## reaction Zr(CH3CH(CH2)CH3)CpCl2* → ZrCpCl2* + CH3CH(CH2)CH3* on Al-terminated D023-ZrAl3(110)
rev-vdW-DF2 results
remark: this method missed its lab check; the barrier may be too low, as DFT didn't follow the whole path
activation energy (Ea) relative to the adsorbed reactant state: 0.11 eV

## reaction Ni(tmeda)Cl2* → NiCl2* + tmeda* on Ni/Si-terminated NiSi(111) precovered with 2.6 Si per nm², 1.54 nm² cell, tmeda: tetramethylethylenediamine
RPBE//rev-vdW-DF2 results
remark: an adsorbed state may be short-lived; the saddle has no imaginary mode on a rigid slab; the surface itself rearranges; DFT didn't follow the whole path; may be bound too weakly, as this method favours another spin; further bonds break past the saddle
activation energy (Ea) relative to the adsorbed reactant state: 0.65 eV

## reaction Rh(CH2CHCH2)(CO)2* → Rh(CO)2* + CH2CHCH2* on Si-terminated MnP-type RhSi(011) (axes b < a < c) precovered with 7.6 Cl per nm², 1.58 nm² cell
RPBE//rev-vdW-DF2 results
remark: the layer rearranges into a higher form than its reference, and a lower one may exist; the barrier may be too high, as the path starts above the reactants' lowest state; the reactant is unbound in this method, so this means little
activation energy (Ea) relative to the adsorbed reactant state: 0.36 eV

## the reaction Ru(CO)4* → Ru(CO)3* + CO* on Ru(0001) precovered with 5.9 O per nm², 1.02 nm² cell
RPBE//rev-vdW-DF2 results
remark: the layer rearranges into a higher form than its reference, and a lower one may exist
activation energy (Ea) relative to the adsorbed reactant state: 0.17 eV
ETS relative to the gas-phase reactant: -1.08 eV

## the reaction Al(C2H5)F2* → Al(C2H5)F* + F* on Al-terminated Ni2Al3(10-11)
optB88-vdW//rev-vdW-DF2 results
remark: the same calculation in rev-vdW-DF2 missed its lab check
activation energy (Ea) relative to the adsorbed reactant state: 0.51 eV
ETS relative to the gas-phase reactant: -1.96 eV

## reaction TiCpCl3* → Ti(cyclo[CCHCHCHCH])Cl3* + H* on Si-terminated C54-TiSi2(111) precovered with 3.7 N(CH3)2 per nm², 1.36 nm² cell
RPBE//rev-vdW-DF2 results
remark: the layer rearranges into a higher form than its reference, and a lower one may exist; the reactant is unbound in this method, so this means little
activation energy (Ea) relative to the adsorbed reactant state: 3.52 eV

## reaction Rh(CH2CHCHCH2)(Cp)* → Rh(CH2CHCHCH2)* + (Cp)* on Rh(111) precovered with 5.7 NH per nm², 1.57 nm² cell
r2SCAN+rVV10//rev-vdW-DF2 results
remark: the same calculation in rev-vdW-DF2 missed its lab check on clean surfaces' barriers; an adsorbate's ring lies on the surface, and has nearly left its metal; an adsorbed state may be short-lived; the slab's lower magnetic state isn't used
activation energy (Ea) relative to the adsorbed reactant state: 0.10 eV

## decomposition of adsorbed Ru(cyclo[CH2CHCHCHCHCH])(CO)3 to adsorbed Ru(CO)3 and adsorbed cyclo[CH2CHCHCHCHCH] on the Al/Ru termination of RuAl(110)
optB88-vdW//rev-vdW-DF2 results
remark: the same calculation in rev-vdW-DF2 missed its lab check; a ligand is bound by another atom than usual; an earlier saddle may be higher
activation energy (Ea) relative to the adsorbed reactant state: 0.13 eV

## reaction Ir(EtCp)(chd)* → Ir(EtCp)* + chd* on Ir(211) precovered with 7.7 NH per nm², 1.82 nm² cell, chd: 1,3-cyclohexadiene
rev-vdW-DF2 results
remark: this method missed its lab check on clean surfaces' barriers; an adsorbate's ring lies on the surface, and has nearly left its metal; the barrier may be too high, as the path starts above the reactants' lowest state
activation energy (Ea) relative to the adsorbed reactant state: 1.16 eV

## the reaction SiCl4* → SiCl3* + Cl* on Si-terminated tetragonal WSi2(112) precovered with 7.2 N per nm², 1.24 nm² cell
r2SCAN+rVV10//rev-vdW-DF2 results
remark: the same calculation in rev-vdW-DF2 missed its lab check on clean surfaces' barriers; the surface itself rearranges; the barrier may be too high, as the path starts above the reactants' lowest state; the saddle has no imaginary mode on a rigid slab; the layer rearranges into a higher form than its reference, and a lower one may exist
activation energy (Ea) relative to the adsorbed reactant state: 1.57 eV
activation energy of the reverse reaction from the separately adsorbed products: 2.86 eV

## the reaction HCOOH* → CHOH* + O* on Mo(110) precovered with 1.1 PhMe per nm², 1.75 nm² cell
optB88-vdW//rev-vdW-DF2 results
remark: the same calculation in rev-vdW-DF2 missed its lab check on clean surfaces' barriers
activation energy (Ea) relative to the adsorbed reactant state: 0.47 eV
activation energy of the reverse reaction from the separately adsorbed products: 1.45 eV

## reaction Ni(tmeda)Cl2* → NiCl2* + tmeda* on Al/Ni-terminated NiAl(110) precovered with 3.0 CH3CH(CH2)CH3 per nm², 1.64 nm² cell, tmeda: tetramethylethylenediamine
r2SCAN+rVV10//rev-vdW-DF2 results
remark: the same calculation in rev-vdW-DF2 missed its lab check on clean surfaces' barriers; the path may rise further; only an estimate, as no saddle converged; may be bound too weakly, as this method favours another spin
activation energy (Ea) relative to the adsorbed reactant state: 0.38 eV